Relaxed structures from a DFT study of these cases:
- an N dangling bond (backed by three Ga) with added H near the interface of HfO2 on GaN(0001)
- an N dangling bond (backed by three Ga) near the interface of HfO2 on GaN(0001)

They can include metastable forms and reference structures, such as a clean host or a free molecule. Learned potentials proposed many of the starting structures, and made any amorphous part.

A periodic cell (Ga75H3Hf36N75O73, charge -1), relaxed in r2SCAN:
262
Lattice="11.4785 0 0 -0.4415 11.47 0 0.3635 -0.1144 23.3649" pbc="T T T"
N 6.73 0.435 0.064
N 8.967 2.633 0.069
N 5.787 3.399 0.079
N 2.583 3.995 0.12
N 10.999 4.744 0.139
N 4.907 6.4 0.121
N 1.853 7.036 0.139
N 10.273 7.885 0.071
N 1.006 10.266 0.093
N 0.6 1.626 0.171
N 7.015 8.655 0.18
N 4.176 9.361 0.206
N 9.377 10.963 0.19
N 8.026 5.65 0.258
N 3.69 0.994 0.374
Ga 8.856 9.197 0.615
Ga 8.567 0.803 0.69
Ga 4.388 4.589 0.721
Ga 0.566 8.448 0.685
Ga 10.749 2.928 0.808
Ga 7.563 3.795 0.775
Ga 1.273 5.28 0.803
Ga 9.85 6.133 0.808
Ga 5.859 10.097 0.824
Ga 2.803 10.611 0.751
Ga 5.419 1.64 0.865
Ga 2.262 2.208 0.904
Ga 6.662 6.889 0.935
Ga 3.568 7.626 0.886
Ga -0.409 11.398 0.93
N 8.476 0.783 2.723
N 7.586 3.833 2.749
N 4.456 4.591 2.723
N 0.526 8.406 2.695
N 8.896 9.148 2.694
N 5.393 1.556 2.8
N 2.285 2.274 2.838
N 10.691 3.02 2.783
N 1.37 5.333 2.766
N 9.79 6.116 2.768
N 6.679 6.872 2.841
N 3.59 7.635 2.816
N 5.838 9.99 2.785
N 2.743 10.68 2.751
N -0.354 11.436 2.858
Ga 6.737 0.289 3.406
Ga 3.624 0.989 3.398
Ga 0.514 1.756 3.447
Ga 8.912 2.539 3.386
Ga 5.81 3.349 3.388
Ga 2.709 4.075 3.402
Ga 11.093 4.816 3.403
Ga 8.034 5.604 3.417
Ga 4.903 6.351 3.42
Ga 1.806 7.123 3.392
Ga 10.228 7.919 3.356
Ga 7.157 8.687 3.386
Ga 4.072 9.435 3.393
Ga 0.986 10.161 3.401
Ga 9.319 10.929 3.357
N 5.815 3.321 5.348
N 10.226 7.896 5.344
N 9.335 10.937 5.343
N 6.713 0.249 5.361
N 3.613 0.999 5.356
N 0.508 1.772 5.396
N 8.91 2.538 5.364
N 2.716 4.076 5.365
N 11.1 4.829 5.373
N 8.023 5.604 5.375
N 4.921 6.365 5.372
N 1.823 7.123 5.362
N 7.142 8.66 5.357
N 4.057 9.415 5.357
N 0.963 10.169 5.369
Ga 11.541 -0.026 5.979
Ga 8.476 0.745 5.996
Ga 5.384 1.519 5.961
Ga 2.285 2.277 5.975
Ga 10.668 3.051 6.022
Ga 7.587 3.814 5.986
Ga 4.486 4.583 5.987
Ga 1.385 5.343 6.004
Ga 9.79 6.119 6.002
Ga 6.69 6.885 5.998
Ga 3.591 7.64 5.992
Ga 0.501 8.393 6.006
Ga 8.903 9.165 6.003
Ga 5.821 9.931 5.989
Ga 2.729 10.683 5.988
N 11.541 -0.011 7.944
N 5.389 1.5 7.907
N 2.285 2.275 7.926
N 7.592 3.805 7.944
N 4.494 4.579 7.934
N 5.809 9.918 7.946
N 2.722 10.682 7.941
N 8.473 0.729 7.959
N 10.677 3.053 8.003
N 1.386 5.339 7.977
N 9.782 6.109 7.973
N 6.682 6.882 7.966
N 3.585 7.633 7.96
N 0.492 8.388 7.973
N 8.899 9.163 7.973
Ga 3.624 1.006 8.535
Ga 5.813 3.28 8.529
Ga 2.733 4.053 8.546
Ga 6.698 0.222 8.58
Ga 0.537 1.755 8.591
Ga 8.898 2.508 8.577
Ga 11.099 4.852 8.638
Ga 8.008 5.601 8.58
Ga 4.911 6.362 8.593
Ga 1.824 7.127 8.607
Ga 10.2 7.889 8.642
Ga 7.133 8.669 8.631
Ga 4.05 9.416 8.592
Ga 0.944 10.188 8.561
Ga 9.359 10.934 8.633
N 6.7 0.205 10.53
N 3.642 1.01 10.461
N 5.816 3.257 10.457
N 2.766 4.038 10.486
N 7.981 5.589 10.533
N 0.936 10.198 10.5
N 0.566 1.764 10.57
N 8.895 2.483 10.551
N 4.881 6.358 10.563
N 1.8 7.119 10.594
N 10.187 7.882 10.606
N 7.118 8.681 10.589
N 4.032 9.419 10.551
N 9.379 10.936 10.604
N 11.106 4.858 10.655
Ga 2.369 2.268 11.134
Ga 10.674 3.028 11.078
Ga 7.551 3.783 11.05
Ga 4.529 4.53 11.124
Ga 1.472 5.28 11.144
Ga 6.671 6.896 11.148
Ga 0.469 8.45 11.128
Ga 2.707 10.719 11.088
Ga 8.442 0.67 11.171
Ga 5.395 1.495 11.16
Ga 3.568 7.659 11.196
Ga 11.58 -0.021 11.26
Ga 9.702 6.122 11.302
Ga 8.88 9.162 11.348
Ga 5.772 9.943 11.274
O 10.591 2.792 12.929
O 7.511 3.662 12.916
O 4.808 4.218 12.947
H 8.858 9.248 12.899
O 2.495 11.019 12.87
O 5.354 1.281 12.961
O 2.496 2.385 13.027
O 2.072 5.263 12.953
O 6.411 6.891 12.988
O 0.623 8.622 13.003
O 0.322 0.076 13.133
O 8.3 0.601 13.095
O 9.246 6.233 13.075
O 3.39 7.867 13.08
O 5.638 9.923 13.133
Hf 8.809 2.458 13.913
Hf 1.535 7.042 13.902
Hf 0.687 1.924 14
Hf 6.457 5.091 14.092
Hf 3.912 0.82 14.172
Hf 5.137 8.028 14.192
Hf 3.357 4.338 14.349
Hf 1.225 10.189 14.358
O 4.711 6.028 14.613
Hf 6.88 11.075 14.638
O 11.439 5.976 14.681
Hf 9.429 6.186 15.018
O 6.817 8.993 14.979
O 8.932 4.101 15.054
O 1.875 0.797 15.157
O 1.481 3.406 15.206
O 3.084 10.44 15.172
O 10.454 1.838 15.373
O 2.423 5.904 15.436
O 5.561 0.384 15.543
O 7.743 1.691 15.517
O 3.971 2.527 15.459
O 1.458 8.273 15.485
O 7.43 6.315 15.574
O 6.025 4.082 15.768
O -0.146 10.156 15.829
O 8.546 10.716 15.866
O 4.291 8.372 16.12
O 9.691 7.937 16.225
Hf 0.696 4.942 16.335
Hf 10.696 0.162 16.703
Hf 5.994 2.211 16.712
Hf 7.832 8.833 16.666
O 9.986 5.254 16.846
Hf 9.362 3.133 16.913
Hf 4.197 10.388 16.864
Hf 2.978 7.124 17.018
Hf 2.515 2.204 17.06
O 6.244 10.165 17.125
Hf -0.018 8.585 17.224
O 4.644 5.833 17.301
O 2.413 4.335 17.386
Hf 6.665 5.449 17.422
O 0.829 1.197 17.55
O 0.732 6.587 17.513
O 7.526 3.435 17.584
O 11.379 3.607 17.631
O 3.536 0.498 17.707
O 6.894 7.492 17.906
O 2.032 8.894 17.885
O 9.786 1.439 18.041
O 4.42 2.822 18.098
O 10.608 10.207 18.221
O 6.09 0.896 18.337
O 8.203 9.562 18.678
Hf 3.818 4.723 18.818
O 8.417 5.784 18.807
O 4.424 9.793 18.836
Hf 10.39 5.596 18.86
O 3.1 6.718 19.067
O 10.425 7.633 19.089
Hf 11.52 2.247 19.206
O 5.865 4.837 19.245
Hf 6.376 10.554 19.162
O 2.144 2.652 19.326
Hf 4.28 1.13 19.643
O 10.039 3.693 19.631
Hf 7.927 7.577 19.713
Hf 2.84 8.931 19.736
Hf 9.634 10.47 20.023
O 11.358 0.577 20.349
O 2.362 10.745 20.35
O 8.321 0.161 20.401
O 6.449 8.906 20.434
O 5.684 0.034 20.735
O 5.523 2.488 20.696
O 1.432 5.084 20.689
O 1.377 7.828 20.836
O 3.938 4.684 20.974
O 10.084 5.88 21.046
O 9.057 8.714 21.015
O 4.006 7.923 21.131
O 11.276 9.796 21.084
Hf 6.152 4.395 21.162
O 6.9 6.447 21.173
O 11.663 2.875 21.281
O 7.919 3.388 21.257
Hf 10.867 7.812 21.294
O 2.946 1.473 21.36
Hf 2.677 6.415 21.442
Hf 7.073 1.315 21.485
Hf 2.129 3.321 21.479
Hf 1.406 -0.08 21.631
Hf 9.97 3.908 21.673
Hf 5.795 8.026 22.067
H 8.275 5.772 22.633
H 3.991 0.982 22.721

A periodic cell (Ga75H3Hf36N75O73, charge +1), relaxed in r2SCAN:
262
Lattice="11.4785 0 0 -0.4415 11.47 0 0.3635 -0.1144 23.3649" pbc="T T T"
N 6.726 0.413 0.079
N 8.962 2.598 0.095
N 5.783 3.366 0.082
N 2.574 3.966 0.106
N 4.899 6.369 0.108
N 1.84 7.017 0.113
N 10.26 7.859 0.083
N 1.004 10.247 0.111
N 0.571 1.585 0.212
N 10.986 4.719 0.163
N 6.994 8.624 0.194
N 4.166 9.34 0.218
N 8.015 5.627 0.263
N 3.678 0.97 0.371
N 9.336 10.907 0.43
Ga 8.824 9.087 0.621
Ga 4.38 4.561 0.713
Ga 0.562 8.42 0.679
Ga 8.511 0.818 0.752
Ga 10.737 2.904 0.827
Ga 7.55 3.779 0.779
Ga 1.276 5.261 0.788
Ga 9.837 6.108 0.817
Ga 5.853 10.078 0.818
Ga 2.799 10.593 0.766
Ga 5.403 1.62 0.87
Ga 2.259 2.197 0.893
Ga 6.633 6.85 0.931
Ga 3.557 7.591 0.865
Ga -0.365 11.354 0.963
N 4.447 4.577 2.714
N 0.519 8.395 2.691
N 8.885 9.14 2.705
N 8.465 0.773 2.761
N 5.38 1.544 2.803
N 2.275 2.263 2.829
N 10.682 3.012 2.795
N 7.577 3.822 2.752
N 1.363 5.322 2.754
N 9.78 6.106 2.773
N 6.668 6.858 2.837
N 3.58 7.622 2.799
N 5.823 9.977 2.782
N 2.735 10.669 2.758
N -0.365 11.427 2.882
Ga 6.71 0.275 3.418
Ga 3.614 0.982 3.404
Ga 8.901 2.545 3.406
Ga 5.8 3.339 3.391
Ga 2.703 4.065 3.4
Ga 11.092 4.812 3.409
Ga 8.023 5.594 3.422
Ga 4.891 6.336 3.417
Ga 1.804 7.107 3.39
Ga 10.235 7.897 3.361
Ga 7.131 8.668 3.387
Ga 4.06 9.414 3.394
Ga 0.992 10.137 3.411
Ga 9.308 10.918 3.387
Ga 0.515 1.757 3.46
N 5.806 3.317 5.346
N 10.216 7.895 5.337
N 6.705 0.243 5.365
N 3.603 0.997 5.355
N 0.499 1.769 5.399
N 8.902 2.534 5.371
N 2.706 4.073 5.358
N 11.093 4.827 5.371
N 8.013 5.601 5.373
N 4.91 6.362 5.364
N 1.813 7.12 5.353
N 7.135 8.657 5.351
N 4.048 9.41 5.353
N 0.953 10.168 5.367
N 9.329 10.933 5.353
Ga 11.536 -0.026 5.994
Ga 8.466 0.744 6.008
Ga 5.374 1.52 5.966
Ga 2.28 2.278 5.982
Ga 10.661 3.052 6.032
Ga 7.574 3.812 5.993
Ga 4.476 4.58 5.988
Ga 1.378 5.34 6.007
Ga 9.779 6.113 6.005
Ga 6.678 6.876 5.998
Ga 3.581 7.634 5.995
Ga 0.493 8.388 6.008
Ga 8.893 9.157 6.013
Ga 5.809 9.924 5.994
Ga 2.726 10.682 5.991
N 11.535 -0.01 7.945
N 5.383 1.5 7.904
N 2.278 2.277 7.924
N 7.585 3.806 7.942
N 4.487 4.579 7.929
N 5.802 9.917 7.943
N 2.714 10.683 7.937
N 8.467 0.729 7.96
N 10.67 3.054 8.002
N 1.379 5.341 7.972
N 9.775 6.112 7.967
N 6.674 6.884 7.959
N 3.576 7.633 7.955
N 0.483 8.391 7.966
N 8.89 9.163 7.971
Ga 3.617 1.008 8.537
Ga 5.805 3.282 8.531
Ga 2.727 4.056 8.548
Ga 6.69 0.223 8.583
Ga 0.532 1.758 8.598
Ga 8.892 2.511 8.583
Ga 11.093 4.855 8.64
Ga 8.001 5.603 8.581
Ga 4.903 6.363 8.594
Ga 1.817 7.128 8.607
Ga 10.194 7.889 8.645
Ga 7.125 8.668 8.634
Ga 4.042 9.415 8.593
Ga 0.939 10.189 8.565
Ga 9.353 10.934 8.64
N 6.697 0.208 10.526
N 3.64 1.015 10.46
N 5.811 3.261 10.454
N 2.76 4.043 10.482
N 7.976 5.594 10.528
N 4.027 9.423 10.546
N 0.932 10.203 10.498
N 0.562 1.769 10.569
N 8.891 2.488 10.551
N 11.1 4.863 10.649
N 4.876 6.363 10.559
N 1.794 7.124 10.588
N 10.182 7.888 10.602
N 7.113 8.685 10.585
N 9.376 10.939 10.602
Ga 7.546 3.788 11.049
Ga 2.366 2.274 11.134
Ga 10.671 3.034 11.078
Ga 4.524 4.534 11.121
Ga 1.465 5.285 11.14
Ga 6.665 6.899 11.146
Ga 0.464 8.455 11.127
Ga 2.704 10.724 11.084
Ga 8.439 0.674 11.169
Ga 5.394 1.5 11.16
Ga 3.562 7.662 11.194
Ga 11.577 -0.016 11.262
Ga 9.697 6.125 11.299
Ga 8.875 9.165 11.348
Ga 5.767 9.947 11.271
O 10.595 2.801 12.928
O 7.509 3.673 12.914
O 4.807 4.223 12.942
O 2.063 5.271 12.948
H 8.851 9.254 12.898
O 2.495 11.034 12.863
O 5.37 1.282 12.961
O 2.498 2.399 13.025
O 6.407 6.898 12.985
O 0.622 8.632 12.999
O 0.326 0.085 13.132
O 8.306 0.608 13.087
O 9.245 6.243 13.07
O 3.387 7.872 13.077
O 5.634 9.929 13.127
Hf 8.81 2.47 13.901
Hf 1.532 7.05 13.896
Hf 0.691 1.933 13.997
Hf 6.45 5.099 14.088
Hf 3.922 0.826 14.165
Hf 5.137 8.037 14.183
Hf 3.349 4.345 14.335
Hf 1.228 10.201 14.344
O 4.705 6.03 14.613
Hf 6.88 11.085 14.621
O 11.439 5.984 14.683
O 8.947 4.108 15.048
Hf 9.43 6.193 15.01
O 6.815 9.008 14.973
O 1.889 0.812 15.157
O 1.48 3.412 15.213
O 3.089 10.443 15.16
O 10.459 1.843 15.375
O 3.983 2.538 15.444
O 2.418 5.915 15.433
O 5.568 0.386 15.545
O 7.748 1.701 15.507
O 1.449 8.283 15.482
O 7.432 6.324 15.568
O 6.039 4.093 15.777
O -0.142 10.175 15.819
O 8.546 10.729 15.869
O 4.296 8.374 16.116
O 9.698 7.948 16.226
Hf 0.696 4.957 16.334
Hf 10.697 0.174 16.695
Hf 6.014 2.219 16.697
Hf 7.836 8.847 16.652
Hf 9.373 3.141 16.897
O 9.977 5.264 16.851
Hf 4.195 10.386 16.852
Hf 2.528 2.21 17.026
Hf 2.986 7.13 17.007
O 6.241 10.164 17.134
Hf -0.007 8.597 17.188
O 4.66 5.858 17.307
O 2.422 4.342 17.375
Hf 6.69 5.454 17.413
O 0.839 1.222 17.545
O 0.722 6.601 17.524
O 7.545 3.438 17.583
O 3.546 0.508 17.697
O 11.374 3.639 17.655
O 6.919 7.494 17.901
O 2.062 8.905 17.861
O 9.804 1.447 18.049
O 4.431 2.825 18.087
O 10.636 10.204 18.221
O 6.108 0.916 18.352
O 8.213 9.574 18.672
Hf 3.839 4.724 18.788
O 8.423 5.767 18.824
O 4.428 9.835 18.846
Hf 10.399 5.587 18.864
O 3.085 6.721 19.08
O 10.388 7.625 19.127
Hf 11.536 2.25 19.199
O 5.878 4.836 19.241
Hf 6.385 10.565 19.157
O 2.164 2.685 19.333
Hf 4.306 1.141 19.613
O 10.069 3.689 19.667
Hf 7.948 7.58 19.694
Hf 2.852 8.945 19.712
Hf 9.636 10.478 19.998
O 11.385 0.57 20.333
O 2.326 10.739 20.332
O 8.342 0.169 20.425
O 6.453 8.909 20.422
O 5.693 0.048 20.742
O 5.526 2.503 20.692
O 1.354 5.107 20.706
O 1.347 7.886 20.814
O 3.905 4.706 20.948
O 9.038 8.734 21.027
Hf 6.16 4.402 21.147
O 10.069 5.874 21.084
O 3.996 7.946 21.138
O 6.902 6.452 21.166
O 11.194 9.839 21.224
O 0.218 2.846 21.321
O 7.928 3.399 21.278
Hf 10.844 7.816 21.281
O 2.946 1.47 21.368
Hf 2.164 3.34 21.416
Hf 2.635 6.435 21.38
Hf 7.072 1.324 21.487
Hf 1.422 -0.063 21.614
Hf 9.985 3.906 21.676
Hf 5.798 8.005 22.028
H 8.279 5.747 22.635
H 3.986 0.955 22.716

A periodic cell (Ga75H3Hf36N75O73, charge -1), relaxed in HSE06:
262
Lattice="11.4785 0 0 -0.4415 11.47 0 0.3635 -0.1144 23.3649" pbc="T T T"
N 6.726 0.439 0.075
N 8.964 2.634 0.086
N 5.781 3.405 0.09
N 2.58 4 0.128
N 4.899 6.41 0.137
N 10.269 7.884 0.077
N 1 10.268 0.107
N 0.598 1.631 0.188
N 10.99 4.742 0.156
N 1.851 7.037 0.161
N 7.009 8.657 0.191
N 4.171 9.363 0.22
N 9.373 10.965 0.218
N 8.018 5.652 0.27
N 3.682 0.999 0.378
Ga 8.854 9.196 0.625
Ga 8.562 0.805 0.708
Ga 4.383 4.594 0.73
Ga 0.559 8.449 0.694
Ga 10.745 2.927 0.824
Ga 7.558 3.798 0.783
Ga 1.266 5.278 0.814
Ga 9.843 6.134 0.816
Ga 5.855 10.098 0.833
Ga 2.798 10.617 0.76
Ga 5.412 1.644 0.87
Ga 2.259 2.213 0.915
Ga 6.658 6.891 0.946
Ga 3.563 7.632 0.903
Ga -0.41 11.402 0.94
N 8.47 0.786 2.735
N 4.451 4.594 2.73
N 0.521 8.408 2.704
N 8.89 9.148 2.703
N 5.387 1.559 2.805
N 2.282 2.278 2.847
N 10.686 3.021 2.795
N 7.581 3.835 2.757
N 1.364 5.334 2.776
N 9.785 6.117 2.776
N 6.674 6.874 2.849
N 3.585 7.638 2.829
N 5.834 9.992 2.792
N 2.739 10.683 2.758
N -0.357 11.439 2.869
Ga 6.731 0.292 3.411
Ga 3.62 0.992 3.403
Ga 8.906 2.542 3.392
Ga 5.805 3.351 3.392
Ga 2.704 4.077 3.408
Ga 11.088 4.818 3.409
Ga 8.03 5.606 3.422
Ga 4.899 6.354 3.427
Ga 1.8 7.125 3.397
Ga 10.223 7.92 3.361
Ga 7.152 8.689 3.392
Ga 4.068 9.438 3.398
Ga 0.983 10.163 3.405
Ga 9.316 10.93 3.359
Ga 0.511 1.758 3.453
N 10.222 7.897 5.347
N 9.331 10.939 5.345
N 6.708 0.251 5.365
N 3.61 1.001 5.359
N 0.504 1.774 5.401
N 8.905 2.541 5.369
N 5.81 3.323 5.352
N 2.712 4.078 5.37
N 11.096 4.831 5.377
N 8.018 5.606 5.378
N 4.918 6.367 5.377
N 1.819 7.124 5.366
N 7.137 8.661 5.361
N 4.053 9.418 5.362
N 0.96 10.171 5.372
Ga 11.537 -0.024 5.978
Ga 8.472 0.747 5.995
Ga 5.38 1.522 5.963
Ga 2.281 2.279 5.976
Ga 10.663 3.053 6.022
Ga 7.582 3.816 5.988
Ga 4.482 4.585 5.989
Ga 1.381 5.345 6.004
Ga 9.786 6.121 6.002
Ga 6.687 6.886 5.998
Ga 3.587 7.642 5.992
Ga 0.497 8.396 6.005
Ga 8.899 9.167 6.002
Ga 5.816 9.933 5.99
Ga 2.726 10.685 5.988
N 11.538 -0.01 7.94
N 5.386 1.502 7.908
N 2.282 2.277 7.925
N 7.587 3.807 7.945
N 4.491 4.58 7.935
N 5.805 9.919 7.945
N 2.719 10.684 7.941
N 8.469 0.731 7.958
N 10.672 3.055 8.002
N 1.382 5.341 7.975
N 9.778 6.111 7.971
N 6.679 6.882 7.965
N 3.582 7.634 7.959
N 0.489 8.391 7.97
N 8.895 9.164 7.97
Ga 3.62 1.007 8.532
Ga 5.809 3.281 8.529
Ga 2.729 4.055 8.541
Ga 6.694 0.224 8.576
Ga 0.533 1.756 8.584
Ga 8.893 2.511 8.572
Ga 11.095 4.853 8.632
Ga 8.005 5.603 8.578
Ga 4.908 6.364 8.589
Ga 1.821 7.129 8.601
Ga 10.198 7.891 8.634
Ga 7.129 8.67 8.625
Ga 4.046 9.418 8.589
Ga 0.942 10.19 8.556
Ga 9.355 10.936 8.625
N 6.697 0.204 10.525
N 3.638 1.012 10.459
N 8.89 2.485 10.546
N 5.813 3.257 10.457
N 2.76 4.04 10.48
N 7.979 5.59 10.53
N 4.028 9.421 10.548
N 0.934 10.2 10.494
N 0.563 1.766 10.561
N 11.103 4.858 10.647
N 4.878 6.358 10.558
N 1.798 7.121 10.585
N 10.189 7.885 10.596
N 7.114 8.679 10.581
N 9.377 10.94 10.593
Ga 7.548 3.786 11.047
Ga 2.364 2.27 11.125
Ga 10.671 3.028 11.067
Ga 4.523 4.531 11.114
Ga 1.466 5.283 11.131
Ga 6.666 6.895 11.143
Ga 0.469 8.452 11.119
Ga 2.704 10.722 11.084
Ga 11.578 -0.018 11.248
Ga 8.439 0.67 11.159
Ga 5.391 1.493 11.157
Ga 3.564 7.659 11.189
Ga 9.702 6.125 11.292
Ga 8.879 9.163 11.328
Ga 5.771 9.941 11.265
O 10.587 2.776 12.915
O 7.509 3.671 12.915
O 4.785 4.216 12.94
O 2.052 5.268 12.945
H 8.856 9.253 12.884
O 2.494 11.018 12.868
O 5.346 1.269 12.956
O 2.483 2.391 13.019
O 6.404 6.882 12.984
O 0.633 8.621 12.992
O 0.324 0.076 13.12
O 8.299 0.601 13.082
O 9.271 6.244 13.066
O 3.393 7.86 13.074
O 5.648 9.913 13.126
Hf 8.806 2.457 13.9
Hf 1.534 7.044 13.902
Hf 0.681 1.922 13.992
Hf 6.426 5.082 14.087
Hf 3.907 0.817 14.172
Hf 5.138 8.026 14.188
Hf 3.331 4.332 14.336
Hf 1.22 10.194 14.35
O 4.699 6.026 14.608
Hf 6.876 11.075 14.619
O 11.44 5.985 14.691
O 8.977 4.088 15.042
Hf 9.427 6.186 15.006
O 6.809 8.997 14.988
O 1.868 0.797 15.145
O 1.469 3.408 15.2
O 3.075 10.451 15.174
O 10.45 1.829 15.362
O 2.417 5.9 15.429
O 5.561 0.375 15.543
O 7.731 1.691 15.492
O 3.957 2.52 15.455
O 1.448 8.282 15.477
O 7.428 6.272 15.552
O 6.01 4.071 15.768
O 11.327 10.159 15.822
O 8.534 10.728 15.867
O 4.277 8.373 16.11
O 9.68 7.938 16.219
Hf 0.693 4.946 16.335
Hf 10.702 0.165 16.701
Hf 6.001 2.206 16.709
Hf 7.836 8.862 16.674
O 9.977 5.263 16.846
Hf 9.371 3.137 16.895
Hf 4.19 10.381 16.866
Hf 2.974 7.116 17.018
Hf 2.522 2.204 17.061
O 6.231 10.153 17.144
Hf -0.017 8.578 17.206
O 4.645 5.836 17.31
O 2.417 4.329 17.374
Hf 6.665 5.444 17.412
O 0.826 1.214 17.547
O 0.75 6.593 17.491
O 7.533 3.432 17.562
O 11.36 3.629 17.647
O 3.53 0.496 17.715
O 6.916 7.481 17.886
O 2.035 8.881 17.885
O 9.792 1.449 18.027
O 4.413 2.81 18.1
O 10.594 10.198 18.207
O 6.084 0.889 18.339
O 8.193 9.554 18.689
Hf 3.82 4.717 18.816
O 8.401 5.772 18.822
O 4.409 9.804 18.843
Hf 10.363 5.583 18.865
O 3.089 6.703 19.069
O 10.449 7.613 19.087
Hf 11.515 2.249 19.21
O 5.864 4.819 19.236
Hf 6.366 10.546 19.174
O 2.125 2.69 19.338
Hf 4.295 1.115 19.642
O 10.042 3.689 19.655
Hf 7.903 7.571 19.718
Hf 2.835 8.91 19.741
Hf 9.635 10.458 20.018
O 11.365 0.562 20.334
O 8.322 0.149 20.405
O 6.437 8.889 20.434
O 2.356 10.714 20.369
O 5.695 0.03 20.737
O 5.532 2.473 20.702
O 1.421 5.084 20.767
O 1.384 7.822 20.859
O 3.941 4.678 20.969
O 9.057 8.694 20.998
O 10.08 5.873 21.051
O 4.005 7.915 21.139
O 11.263 9.787 21.092
Hf 6.154 4.38 21.152
O 6.882 6.439 21.182
O 2.941 1.457 21.348
O 11.658 2.854 21.291
O 7.92 3.374 21.273
Hf 10.868 7.799 21.292
Hf 7.083 1.309 21.491
Hf 2.122 3.31 21.483
Hf 2.683 6.407 21.472
Hf 1.405 -0.093 21.63
Hf 9.978 3.902 21.691
Hf 5.787 8.021 22.082
H 8.267 5.772 22.646
H 3.974 0.991 22.728
